tetragonal FeAu2Ni (P4/mmm, tetragonal) | DFT-PBEsol (remark: not the ground state) | formation energy: 0.15 eV/atom
Hf2TiNb2N5 (I4mm) | DFT-PBE | formation energy: -1.46 eV/atom
monoclinic Ge3Si5 (Pm, monoclinic) | DFT-PBE | formation energy: 0.02 eV/atom
monoclinic SnGe (C2/m, monoclinic) | DFT-PBEsol | formation energy: 0.08 eV/atom